Simulation summary

[r²SCAN] VP2 in P6/mmm: volume = 12.9 Å³ per atom
[TASK] BeZn3S2Se2 in Cmm2, -1% biaxial strain in the (001) plane: theoretical band gap = 3.76 eV
[DD-RSH-CAM] Au2GeS3 in Cmc21: theoretical band gap = 2.58 eV
[PET-MAD-S 1.6 (machine-learned potential)] CuAg2Pd in I4/mmm, No. 139: elastic constant C44 = 76.30 GPa, Poisson's ratio (Hill average) = 0.317, longitudinal speed of sound in a polycrystal = 4.177 km/s, transverse speed of sound in a polycrystal = 2.163 km/s, elastic Debye temperature = 290.1 K
[HSE06+D3(BJ)] HgB2C8P8 in P-3m1, No. 164: lowest optical phonon at the zone centre (negative if imaginary) = -55.95 cm⁻¹
[AM05] NaMgAu2In2 in P-3m1, No. 164: theoretical band gap = 0.00 eV
[HSE06] Cs2K2OBr2 in I4/mmm, No. 139: formation energy = -1.57 eV per atom
[r²SCAN] TaRu2Ag in I-4m2, No. 119: resistivity times mean free path, ρλ (in the basal plane) = 9.417 10⁻¹⁶ Ω m², resistivity times mean free path, ρλ (along c) = 13.05 10⁻¹⁶ Ω m²